First-principles data

## isolated neutral C–Ba atom pair, Φ = V/V<sub>C</sub>, with V<sub>C</sub> the bare-nucleus Coulomb repulsion, lowest electronic state found
scalar-relativistic r2SCAN results
remark: not checked against measurements
screening function (1.6 Å apart): 0.000196
screening function (1.8 Å apart): -0.000609
screening function (2 Å apart): -0.00110

## isolated neutral Sc–Ir atom pair, Φ = V/V<sub>C</sub>, with V<sub>C</sub> the bare-nucleus Coulomb repulsion, lowest electronic state found
scalar-relativistic r2SCAN results
remark: not checked against measurements
screening function (0.7 Å apart): 0.0201
screening function (0.8 Å apart): 0.0132
screening function (0.9 Å apart): 0.00866

## an isolated pair of neutral Si and Ni atoms, lowest electronic state found, the interaction energy over the bare nuclei's repulsion
scalar-relativistic r2SCAN results
remark: not checked against measurements
screening function (1.1 Å apart): 0.00592
screening function (1.2 Å apart): 0.00383
screening function (1.3 Å apart): 0.00237
screening function (1.4 Å apart): 0.00126
screening function (1.5 Å apart): 0.000439
screening function (1.6 Å apart): -0.000151

## isolated neutral Re–Au atom pair, Φ = V/V<sub>C</sub>, with V<sub>C</sub> the bare-nucleus Coulomb repulsion, lowest electronic state found
scalar-relativistic r2SCAN results
remark: not checked against measurements
screening function (0.45 Å apart): 0.0410
screening function (0.5 Å apart): 0.0319
screening function (0.6 Å apart): 0.0195
screening function (0.7 Å apart): 0.0126
screening function (0.8 Å apart): 0.00828
screening function (0.9 Å apart): 0.00552

## isolated neutral P–As atom pair, Φ = V/V<sub>C</sub>, with V<sub>C</sub> the bare-nucleus Coulomb repulsion, lowest electronic state found
scalar-relativistic r2SCAN results
remark: not checked against measurements
screening function (1.1 Å apart): 0.00813
screening function (1.2 Å apart): 0.00560
screening function (1.3 Å apart): 0.00360
screening function (1.4 Å apart): 0.00205
screening function (1.5 Å apart): 0.000890
screening function (1.6 Å apart): 5.71e-05

## isolated neutral Rb–Ag atom pair, Φ = V/V<sub>C</sub>, with V<sub>C</sub> the bare-nucleus Coulomb repulsion, lowest electronic state found
scalar-relativistic r2SCAN results
remark: not checked against measurements
screening function (0.3 Å apart): 0.125
screening function (0.35 Å apart): 0.0988
screening function (0.4 Å apart): 0.0801
screening function (0.45 Å apart): 0.0634
screening function (0.5 Å apart): 0.0508
screening function (0.6 Å apart): 0.0344

## isolated neutral Tc–La atom pair, Φ = V/V<sub>C</sub>, with V<sub>C</sub> the bare-nucleus Coulomb repulsion, lowest electronic state found
scalar-relativistic r2SCAN results
remark: not checked against measurements; r2SCAN's free Tc atom has a configuration that isn't the lowest in CCSD(T); r2SCAN's free La atom has a configuration that isn't the lowest in CCSD(T)
screening function (1.8 Å apart): -6.09e-05
screening function (2 Å apart): -0.000222

## isolated neutral Pd–Cd atom pair, Φ = V/V<sub>C</sub>, with V<sub>C</sub> the bare-nucleus Coulomb repulsion, lowest electronic state found
scalar-relativistic r2SCAN results
remark: not checked against measurements
screening function (2.4 Å apart): -8.89e-05

## isolated neutral Si–Rh atom pair, Φ = V/V<sub>C</sub>, with V<sub>C</sub> the bare-nucleus Coulomb repulsion, lowest electronic state found
scalar-relativistic r2SCAN results
remark: not checked against measurements
screening function (0.5 Å apart): 0.0649
screening function (0.6 Å apart): 0.0444
screening function (0.7 Å apart): 0.0314
screening function (0.8 Å apart): 0.0224
screening function (0.9 Å apart): 0.0157
screening function (1 Å apart): 0.0106

## isolated neutral Cd–Lu atom pair, Φ = V/V<sub>C</sub>, with V<sub>C</sub> the bare-nucleus Coulomb repulsion, lowest electronic state found
scalar-relativistic r2SCAN results
remark: not checked against measurements
screening function (0.4 Å apart): 0.0624
screening function (0.45 Å apart): 0.0485
screening function (0.5 Å apart): 0.0379
screening function (0.6 Å apart): 0.0243
screening function (0.7 Å apart): 0.0162
screening function (0.8 Å apart): 0.0108

## isolated neutral Ar–Bi atom pair, Φ = V/V<sub>C</sub>, with V<sub>C</sub> the bare-nucleus Coulomb repulsion, lowest electronic state found
scalar-relativistic r2SCAN results
remark: not checked against measurements; lacks spin-orbit coupling, which matters here
screening function (1 Å apart): 0.00900
screening function (1.1 Å apart): 0.00676
screening function (1.2 Å apart): 0.00510
screening function (1.3 Å apart): 0.00385
screening function (1.4 Å apart): 0.00289
screening function (1.5 Å apart): 0.00216

## isolated neutral Pd–Te atom pair, Φ = V/V<sub>C</sub>, with V<sub>C</sub> the bare-nucleus Coulomb repulsion, lowest electronic state found
scalar-relativistic r2SCAN results
remark: not checked against measurements
screening function (1.4 Å apart): 0.00177
screening function (1.5 Å apart): 0.00115
screening function (1.6 Å apart): 0.000722
screening function (1.8 Å apart): 0.000203
screening function (2 Å apart): -4.93e-05
screening function (2.2 Å apart): -0.000161

## isolated neutral Mo–Ir atom pair, Φ = V/V<sub>C</sub>, with V<sub>C</sub> the bare-nucleus Coulomb repulsion, lowest electronic state found
scalar-relativistic r2SCAN results
remark: not checked against measurements; lacks spin-orbit coupling, which matters here
screening function (1.1 Å apart): 0.00334
screening function (1.2 Å apart): 0.00218
screening function (1.3 Å apart): 0.00138
screening function (1.4 Å apart): 0.000830
screening function (1.5 Å apart): 0.000460
screening function (1.6 Å apart): 0.000213

## isolated neutral H–S atom pair, Φ = V/V<sub>C</sub>, with V<sub>C</sub> the bare-nucleus Coulomb repulsion, lowest electronic state found
scalar-relativistic r2SCAN results
remark: not checked against measurements
screening function (0.05 Å apart): 0.723
screening function (0.07 Å apart): 0.650
screening function (0.1 Å apart): 0.558
screening function (0.125 Å apart): 0.493
screening function (0.15 Å apart): 0.437
screening function (0.2 Å apart): 0.352

## isolated neutral Zn–Cs atom pair, Φ = V/V<sub>C</sub>, with V<sub>C</sub> the bare-nucleus Coulomb repulsion, lowest electronic state found
scalar-relativistic r2SCAN results
remark: not checked against measurements
screening function (0.7 Å apart): 0.0228
screening function (0.8 Å apart): 0.0157
screening function (0.9 Å apart): 0.0108
screening function (1 Å apart): 0.00748
screening function (1.1 Å apart): 0.00532
screening function (1.2 Å apart): 0.00386

## isolated neutral Mo–Tl atom pair, Φ = V/V<sub>C</sub>, with V<sub>C</sub> the bare-nucleus Coulomb repulsion, lowest electronic state found
scalar-relativistic r2SCAN results
remark: not checked against measurements
screening function (0.9 Å apart): 0.00830
screening function (1 Å apart): 0.00579

## isolated neutral As–Kr atom pair, Φ = V/V<sub>C</sub>, with V<sub>C</sub> the bare-nucleus Coulomb repulsion, lowest electronic state found
scalar-relativistic r2SCAN results
remark: not checked against measurements
screening function (1.3 Å apart): 0.00352
screening function (1.4 Å apart): 0.00258
screening function (1.5 Å apart): 0.00189
screening function (1.6 Å apart): 0.00139
screening function (1.8 Å apart): 0.000762
screening function (2 Å apart): 0.000451

## isolated neutral P–Zr atom pair, Φ = V/V<sub>C</sub>, with V<sub>C</sub> the bare-nucleus Coulomb repulsion, lowest electronic state found
scalar-relativistic r2SCAN results
remark: not checked against measurements
screening function (0.2 Å apart): 0.254
screening function (0.25 Å apart): 0.195
screening function (0.3 Å apart): 0.153
screening function (0.35 Å apart): 0.123
screening function (0.4 Å apart): 0.101
screening function (0.45 Å apart): 0.0832

## isolated neutral Al–Re atom pair, Φ = V/V<sub>C</sub>, with V<sub>C</sub> the bare-nucleus Coulomb repulsion, lowest electronic state found
scalar-relativistic r2SCAN results
remark: not checked against measurements
screening function (0.6 Å apart): 0.0328
screening function (0.7 Å apart): 0.0225
screening function (0.8 Å apart): 0.0160

## an isolated pair of neutral P atoms, lowest electronic state found, the interaction energy over the bare nuclei's repulsion
scalar-relativistic r2SCAN results
remark: not checked against measurements
screening function (1.5 Å apart): 0.000224
screening function (1.6 Å apart): -0.00118
screening function (1.8 Å apart): -0.00262

## isolated neutral Zn–Xe atom pair, Φ = V/V<sub>C</sub>, with V<sub>C</sub> the bare-nucleus Coulomb repulsion, lowest electronic state found
scalar-relativistic r2SCAN results
remark: not checked against measurements
screening function (2.2 Å apart): 0.000247
screening function (2.4 Å apart): 0.000155
screening function (2.6 Å apart): 9.71e-05
screening function (2.8 Å apart): 6.03e-05
screening function (3 Å apart): 3.66e-05
screening function (3.25 Å apart): 1.86e-05

## isolated neutral Se–Rh atom pair, Φ = V/V<sub>C</sub>, with V<sub>C</sub> the bare-nucleus Coulomb repulsion, lowest electronic state found
scalar-relativistic r2SCAN results
remark: not checked against measurements
screening function (1.3 Å apart): 0.00227
screening function (1.4 Å apart): 0.00143
screening function (1.5 Å apart): 0.000844
screening function (1.6 Å apart): 0.000436
screening function (1.8 Å apart): -5.12e-05
screening function (2 Å apart): -0.000268

## an isolated pair of neutral Br and Pd atoms, lowest electronic state found, the interaction energy over the bare nuclei's repulsion
scalar-relativistic r2SCAN results
remark: not checked against measurements
screening function (2.2 Å apart): -0.000261

## free pair of neutral niobium atoms, Φ = V/V<sub>C</sub>, with V<sub>C</sub> the bare-nucleus Coulomb repulsion, lowest electronic state found
scalar-relativistic r2SCAN results
remark: not checked against measurements
screening function (0.7 Å apart): 0.0238
screening function (0.8 Å apart): 0.0166
screening function (0.9 Å apart): 0.0113
screening function (1 Å apart): 0.00754
screening function (1.1 Å apart): 0.00496
screening function (1.2 Å apart): 0.00320

## an isolated pair of neutral Na and Al atoms, lowest electronic state found, the interaction energy over the bare nuclei's repulsion
scalar-relativistic r2SCAN results
remark: not checked against measurements
screening function (1.4 Å apart): 0.00602
screening function (1.5 Å apart): 0.00483
screening function (1.6 Å apart): 0.00389
screening function (1.8 Å apart): 0.00244
screening function (2 Å apart): 0.00140
screening function (2.2 Å apart): 0.000424

## an isolated pair of neutral C and Hg atoms, lowest electronic state found, the interaction energy over the bare nuclei's repulsion
scalar-relativistic r2SCAN results
remark: not checked against measurements
screening function (0.5 Å apart): 0.0558
screening function (0.6 Å apart): 0.0377
screening function (0.7 Å apart): 0.0252
screening function (0.8 Å apart): 0.0169
screening function (0.9 Å apart): 0.0115
screening function (1 Å apart): 0.00787

## isolated neutral Be–Se atom pair, Φ = V/V<sub>C</sub>, with V<sub>C</sub> the bare-nucleus Coulomb repulsion, lowest electronic state found
scalar-relativistic r2SCAN results
remark: not checked against measurements
screening function (0.1 Å apart): 0.485
screening function (0.125 Å apart): 0.420
screening function (0.15 Å apart): 0.365
screening function (0.2 Å apart): 0.277
screening function (0.25 Å apart): 0.216
screening function (0.3 Å apart): 0.175

## isolated neutral Y–Pb atom pair, Φ = V/V<sub>C</sub>, with V<sub>C</sub> the bare-nucleus Coulomb repulsion, lowest electronic state found
scalar-relativistic r2SCAN results
remark: not checked against measurements
screening function (0.35 Å apart): 0.0820
screening function (0.4 Å apart): 0.0646
screening function (0.45 Å apart): 0.0509
screening function (0.5 Å apart): 0.0405
screening function (0.6 Å apart): 0.0268
screening function (0.7 Å apart): 0.0184

## isolated neutral O–Co atom pair, Φ = V/V<sub>C</sub>, with V<sub>C</sub> the bare-nucleus Coulomb repulsion, lowest electronic state found
scalar-relativistic r2SCAN results
remark: not checked against measurements; r2SCAN's free Co atom has a configuration that isn't the lowest in CCSD(T)
screening function (1.3 Å apart): -0.000631
screening function (1.4 Å apart): -0.00155

## isolated neutral Co–Ru atom pair, Φ = V/V<sub>C</sub>, with V<sub>C</sub> the bare-nucleus Coulomb repulsion, lowest electronic state found
scalar-relativistic r2SCAN results
remark: not checked against measurements
screening function (0.3 Å apart): 0.134
screening function (0.35 Å apart): 0.105
screening function (0.4 Å apart): 0.0835
screening function (0.45 Å apart): 0.0670
screening function (0.5 Å apart): 0.0545
screening function (0.6 Å apart): 0.0353

## isolated neutral P–Ag atom pair, Φ = V/V<sub>C</sub>, with V<sub>C</sub> the bare-nucleus Coulomb repulsion, lowest electronic state found
scalar-relativistic r2SCAN results
remark: not checked against measurements
screening function (1.2 Å apart): 0.00477
screening function (1.3 Å apart): 0.00325
screening function (1.4 Å apart): 0.00217
screening function (1.5 Å apart): 0.00139
screening function (1.6 Å apart): 0.000819
screening function (1.8 Å apart): 0.000110

## an isolated pair of neutral Be and Pb atoms, lowest electronic state found, the interaction energy over the bare nuclei's repulsion
scalar-relativistic r2SCAN results
remark: not checked against measurements; lacks spin-orbit coupling, which matters here
screening function (0.8 Å apart): 0.0213
screening function (0.9 Å apart): 0.0152
screening function (1 Å apart): 0.0110
screening function (1.1 Å apart): 0.00805
screening function (1.2 Å apart): 0.00591
screening function (1.3 Å apart): 0.00433